Simulation summary

Crystal & System & Functional & Remark & Ga 2p chemical shift in binding energy, referenced to the average of all Ga sites in the defect-free film [eV] \\
\hline
amorphous Ga$_2$O$_3$ (a-Ga$_2$O$_3$) & Ga atom (neighbours O at 1.79, 1.83, 1.86 and 2.03 Å; nearest metal Ga at 3.07 Å; 2.4 Å from the defect) at interstitial H (charge +1; as a hydroxyl; nearest metals Ga at 2.4 Å, Ga at 2.4 Å, Ga at 2.6 Å, Ga at 2.7 Å and Ga at 3.4 Å) & LAK ΔSCF on r²SCAN geometries & not checked against measurements; a learned potential made the glass; without the cell's charged background, about 0.2 eV higher per unit of positive charge & 0.79 \\